{"formula": "α-cristobalite SiO2(101) with 4.9 single silanols per nm²", "case": "band of the rock of CH2 bonded to C and Ru (mixed with the wag of CH2 bonded to C and Ru; one mode per cell) at the reacting site after the step O-H* + Ru(EtCp)(dmpd) → O-Ru(dmpd)* + EtCpH (dmpd = 2,4-dimethylpentadienyl), 1.6 nm² cell", "xc": "rev-vdW-DF2", "remark": "not checked against measurements; the product may have lower forms", "IR intensity per cell with the field normal to the surface [km/mol]": 6.5}
{"formula": "otherwise H-covered Si(110)", "case": "band of the torsion of SiH bonded to Si (mixed with the bend of H bonded to two Si; one mode per cell) at the reacting site after the step SiH2Cl* → SiH* + HCl(g) (at two bonded surface atoms (Si-SiH2Cl and Si-H)), 1.3 nm² cell", "xc": "r2SCAN+rVV10", "remark": "not checked against measurements; the product may have lower forms", "IR intensity per cell with the field normal to the surface [km/mol]": 1.2}